Simulation summary

* Al₃Sr₃Zn in C2/m, monoclinic: DFT-r2SCAN field gradient Vzz (Zn) -3.79 ×10²¹ V/m², field gradient's asymmetry (Zn) 0.58, quadrupole coupling size (Zn) 11.2 MHz, highest NQR line (Zn) 3.17 MHz
* Al₃Ta₂Zn₃ in Pmmm, orthorhombic: DFT-r2SCAN states at the Fermi level 0.31 per eV per atom